Simulation summary

| Compound | Space group | Theory | K<sub>0</sub> [GPa] |
|---|---|---|---|
| ordered Ba<sub>0.5</sub>Sr<sub>0.5</sub>Al<sub>2</sub>O<sub>4</sub> | P-31m, #162 | DFT-PBEsol | 103 |
| Ti6PtAl2 | P-62m | PET-OMAD-S (machine-learned potential) | 114 |
| K2CaMg2Te4 | C2/m | MACE-MPA-0 (machine-learned potential) | 18 |
| RbTaSI<sub>4</sub> | C2, #5 | PET-OMat-S+D3(BJ) (machine-learned potential) | 13 |
| ordered TiTe<sub>0.75</sub>Se<sub>0.25</sub> | C2, #5 | DFT-PBEsol | 108 |
| V<sub>4</sub>AgAlC<sub>2</sub> | P-6m2, #187 | PET-OMat-S (machine-learned potential) | 152 |
| Zr2Zn2AlIn3 | Fmmm | DFT-HSE06 | 97 |
| CrSnO<sub>4</sub> | P2<sub>1</sub>3, #198 | CHGNet 0.3.0 (machine-learned potential) | 27 |